r2SCAN gives LiFeBr4 (I-4) (on the lattice of LiFeCl4) a mean NN distance of 2.358 Å and an average nearest-neighbor distance at the 2-coordinate Br site of 2.399 Å. r2SCAN gives GaMnV (I4mm, tetragonal) (+1.5% uniaxial strain along [001], other dimensions held) a mean NN distance of 2.465 Å, a shortest Ga–neighbor distance in the first coordination shell of 2.595 Å and a longest Ga–neighbour distance in the first coordination sphere of 2.967 Å. r2SCAN predicts that Ga2AsSb (P-4m2) (+2.25% biaxial strain in the (001) plane, other dimensions held) has a mean NN distance of 2.581 Å, a shortest Ga–neighbor distance in the first coordination shell of 2.535 Å and a longest Ga–neighbour distance in the first coordination sphere of 2.655 Å. r2SCAN gives InO4Rb2Tl (P2/m, monoclinic) (+2% biaxial strain in the (010) plane, other dimensions held) a mean NN distance of 2.428 Å, a shortest In–neighbor distance in the first coordination shell of 2.257 Å and a longest In–neighbour distance in the first coordination sphere of 2.271 Å. r2SCAN predicts that NiPtTiZn (I-4m2, tetragonal) (-2.25% uniaxial strain along [100], other dimensions held) has a mean NN distance of 2.616 Å, a shortest Pt–neighbor distance in the first coordination shell of 2.628 Å and a longest Pt–neighbour distance in the first coordination sphere of 2.692 Å. r2SCAN predicts that CaGaAlSe2S2 (P21) (+1.6% biaxial strain in the (010) plane, other dimensions held) has a mean NN distance of 2.395 Å and a longest Ga–neighbour distance in the first coordination sphere of 2.446 Å. r2SCAN gives rock-salt sodium bromide (Fm-3m, cubic) (+2.25% shear strain between [110] and [001]) a mean NN distance of 2.974 Å, a shortest Na–neighbor distance in the first coordination shell of 2.974 Å and a longest Na–neighbour distance in the first coordination sphere of 2.974 Å. r2SCAN predicts that Al2CoCuNi (P3m1, trigonal) (+4.5% shear strain between [0001] and [1-100]) has a mean NN distance of 2.374 Å, a shortest Ni–neighbor distance in the first coordination shell of 2.313 Å and a longest Ni–neighbour distance in the first coordination sphere of 2.635 Å. HSE06 predicts that ZrGeO4 (Cmmm) (+1.6% biaxial strain in the (010) plane, other dimensions held) has a mean NN distance of 1.962 Å, a shortest Ge–neighbor distance in the first coordination shell of 1.915 Å and a longest Ge–neighbour distance in the first coordination sphere of 1.971 Å. r2SCAN predicts that CaF6Fe (R-3, rhombohedral) has a mean NN distance of 1.888 Å and an average nearest-neighbor distance at the 6-coordinate Ca site of 2.263 Å. HSE06 gives strontium metasilicate (R3m, rhombohedral) (on the lattice of SrCO3) a mean NN distance of 1.727 Å and an average nearest-neighbor distance at the 3-coordinate Si site of 1.542 Å. r2SCAN predicts that In3Ru (P4_2/mnm, tetragonal) (+3.6% shear strain between [001] and [110]) has a mean NN distance of 2.669 Å, a shortest Ru–neighbor distance in the first coordination shell of 2.652 Å and a longest Ru–neighbour distance in the first coordination sphere of 3.101 Å. PBEsol predicts that In3AlP4 (I-42m) (on the lattice of In3AlAs4) has a mean NN distance of 2.528 Å and an average nearest-neighbor distance at the 4-coordinate P site of 2.592 Å. PBEsol predicts that ZrV3C4 (Pm-3m) (on the lattice of ZrTa3C4) has a mean NN distance of 2.245 Å and an average nearest-neighbor distance at the 6-coordinate V site of 2.245 Å. PBEsol gives Sc3Ag2Zn (P4/mmm) (on the lattice of Sc3Cu2Zn) a mean NN distance of 2.793 Å and an average nearest-neighbor distance at the 8-coordinate Ag site of 2.831 Å. r2SCAN predicts that LaPtSn (P-6m2, hexagonal) (-3.6% biaxial strain in the (11-20) plane, other dimensions held) has a mean NN distance of 2.825 Å, a shortest Pt–neighbor distance in the first coordination shell of 2.655 Å and a longest Pt–neighbour distance in the first coordination sphere of 2.667 Å.